{"formula": "monoclinic Tl2PmTbSe4", "sg": "P2/m", "xc": "r²SCAN+rVV10", "ΔH_f [eV per atom]": -1.6}
{"formula": "triclinic C12H17ClN4O", "sg": "P-1", "xc": "r²SCAN+rVV10", "ΔH_f [eV per atom]": -0.2}
{"formula": "La2Mn2Si2N", "sg": "C2/m", "xc": "r2SCAN meta-GGA", "ΔH_f [eV per atom]": -0.9}
{"formula": "monoclinic C12H12CaN2O8", "sg": "P2_1/c", "xc": "r²SCAN+rVV10", "ΔH_f [eV per atom]": -0.6}
{"formula": "MnInO3", "sg": "P-1", "xc": "r²SCAN+U", "ΔH_f [eV per atom]": -1.9}
{"formula": "tetragonal Pd4Zn2GaGe", "sg": "P4/mmm", "xc": "r2SCAN meta-GGA", "ΔH_f [eV per atom]": -0.5}
{"formula": "monoclinic Rb2LiUTe4", "sg": "P2/m", "xc": "r²SCAN+rVV10", "ΔH_f [eV per atom]": -1.1}
{"formula": "monoclinic BaAg3Bi2", "sg": "C2/m", "xc": "r²SCAN+rVV10", "ΔH_f [eV per atom]": -0.3}
{"formula": "KNpPuBr6", "sg": "P-31c", "xc": "r²SCAN+U", "ΔH_f [eV per atom]": -1.9}
{"formula": "monoclinic LiMgBeH5", "sg": "C2/c", "xc": "r2SCAN meta-GGA", "ΔH_f [eV per atom]": -0.3}
{"formula": "tetragonal NbVCu2Ge4", "sg": "P4mm", "xc": "r2SCAN meta-GGA", "ΔH_f [eV per atom]": -0.2}
{"formula": "tetragonal Tm5Ir4Ge10", "sg": "P4/mbm", "xc": "r2SCAN meta-GGA", "ΔH_f [eV per atom]": -0.8}
{"formula": "Pb3Zn3PoO6(PO4)2", "sg": "P321", "xc": "r2SCAN meta-GGA", "ΔH_f [eV per atom]": -1.7}
{"formula": "tetragonal NiRhSn4", "sg": "I4/mcm", "xc": "r2SCAN meta-GGA", "ΔH_f [eV per atom]": -0.2}
{"formula": "monoclinic Zn3In2F8", "sg": "C2/m", "xc": "r²SCAN+rVV10", "ΔH_f [eV per atom]": -2.3}
{"formula": "triclinic Na6PdF12", "sg": "P-1", "xc": "r2SCAN meta-GGA", "ΔH_f [eV per atom]": -2.3}
{"formula": "tetragonal ZnIrNbO6", "sg": "P4_2nm", "xc": "r2SCAN meta-GGA", "ΔH_f [eV per atom]": -1.8}
{"formula": "tetragonal CaLaIr4Si4", "sg": "P4/mmm", "xc": "r2SCAN meta-GGA", "ΔH_f [eV per atom]": -1.1}
{"formula": "orthorhombic Ir3PtCu2B3", "sg": "Amm2", "xc": "r2SCAN meta-GGA", "ΔH_f [eV per atom]": -0.2}
{"formula": "orthorhombic ZrTiPt", "sg": "Imma", "xc": "r2SCAN meta-GGA", "ΔH_f [eV per atom]": -0.8}
{"formula": "monoclinic Li2PbZnO4", "sg": "P2/m", "xc": "r2SCAN meta-GGA", "ΔH_f [eV per atom]": -1.6}
{"formula": "cubic LaMgAuIn", "sg": "F-43m", "xc": "r2SCAN meta-GGA", "ΔH_f [eV per atom]": -0.6}
{"formula": "Au8Zn", "sg": "Immm", "xc": "r2SCAN meta-GGA", "ΔH_f [eV per atom]": -0.1}
{"formula": "rhombohedral PdPtAuB", "sg": "R3m", "xc": "r2SCAN meta-GGA", "ΔH_f [eV per atom]": -0.2}
{"formula": "monoclinic C10H6Cu3N16O4", "sg": "P2_1/c", "xc": "r²SCAN+rVV10", "ΔH_f [eV per atom]": 0.0}
{"formula": "monoclinic KLi2Tl3I6", "sg": "C2/m", "xc": "r²SCAN+rVV10", "ΔH_f [eV per atom]": -1.1}
{"formula": "La3MgC", "sg": "Pm-3m", "xc": "r2SCAN meta-GGA", "ΔH_f [eV per atom]": -0.1}
{"formula": "Ca4Pt2AgAu", "sg": "R-3m", "xc": "r2SCAN meta-GGA", "ΔH_f [eV per atom]": -0.8}
{"formula": "C15H9BF2O3", "sg": "P-1", "xc": "r²SCAN+rVV10", "ΔH_f [eV per atom]": -0.5}
{"formula": "cubic Rb2TlRhF6", "sg": "Fm-3m", "xc": "r2SCAN meta-GGA", "ΔH_f [eV per atom]": -2.4}
{"formula": "tetragonal BiZrGe2O8", "sg": "I-4m2", "xc": "r2SCAN meta-GGA", "ΔH_f [eV per atom]": -2.1}
{"formula": "orthorhombic La4RhCu3", "sg": "Pmm2", "xc": "r2SCAN meta-GGA", "ΔH_f [eV per atom]": -0.3}